According to rev-vdW-DF2, the band of the Si-F stretch of F bonded to Si (8 modes per cell) on F-saturated Si(100)-2×1 (two F per dimer, one on each Si) (A_cell = 1.2 nm²) has an intensity-weighted ⟨ν̃_harm⟩ of 851 cm-1.
At the rev-vdW-DF2 level, the band of the symmetric N-H stretch of weakly hydrogen-bonded NH2 bonded to Si (the lower in wavenumber of 2 such; one mode per cell) at the reacting site before the step N-H* + Hf(NEtMe)4 → N-Hf(NEtMe)3* + HNEtMe on alpha-cristobalite SiO2 (101) surface carrying 4.9 × 10¹⁴ NH2/cm² (A_cell = 1.6 nm²) (remark: such values missed their lab check in r2SCAN+rVV10; one of several forms of this termination) shows a harmonic frequency of 3308 cm-1.